Within r2SCAN's bands fitted to HSE06's (with spin-orbit coupling), ordered AgIn0.5Al0.5Te2 [I-4, no. 82] is found to have a band gap of the bands used, in HSE06 with spin-orbit coupling of 1.32 eV.
Be3 N2 [R3m, no. 160] (temperature: 300, bands: hse06, carriers: electrons, doping: 19) was studied in r2SCAN's bands fitted to HSE06's (with spin-orbit coupling), where its band gap of the bands used, in HSE06 with spin-orbit coupling equals 4.02 eV.
Within r2SCAN's bands fitted to HSE06's (with spin-orbit coupling), Bi1 Sb3 Zn2 [P4_1, no. 76] (temperature: 600, bands: hse06, carriers: electrons, doping: 19) is found to have a band gap of the bands used, in HSE06 with spin-orbit coupling of 1.04 eV.
In2 S2 Te3 [C2/m, no. 12] (temperature: 300, bands: hse06, carriers: electrons, doping: 19) was studied in r2SCAN's bands fitted to HSE06's (with spin-orbit coupling), where its band gap of the bands used, in HSE06 with spin-orbit coupling equals 1.20 eV.
Ba1 Cd1 Mg1 Sb2 [Pnma, no. 62] (temperature: 600, bands: hse06, carriers: electrons, doping: 19) was studied in r2SCAN's bands fitted to HSE06's (with spin-orbit coupling), where its band gap of the bands used, in HSE06 with spin-orbit coupling equals 0.74 eV.
CuSbTe2 [Pnma] (temperature: 300, bands: hse06, carriers: holes, doping: 19) was studied in r2SCAN's bands fitted to HSE06's (with spin-orbit coupling), where its band gap of the bands used, in HSE06 with spin-orbit coupling equals 0.67 eV.
Within r2SCAN's bands fitted to HSE06's (with spin-orbit coupling), ordered CdAs0.25P0.75 [P2_1, no. 4] (temperature: 600, bands: hse06, carriers: holes, doping: 19) is found to have a band gap of the bands used, in HSE06 with spin-orbit coupling of 0.99 eV.
Within r2SCAN's bands fitted to HSE06's (with spin-orbit coupling), Cu2 Hf1 Te3 [C2/m, no. 12] (temperature: 600, bands: hse06, carriers: holes, doping: 19) is found to have a band gap of the bands used, in HSE06 with spin-orbit coupling of 0.34 eV.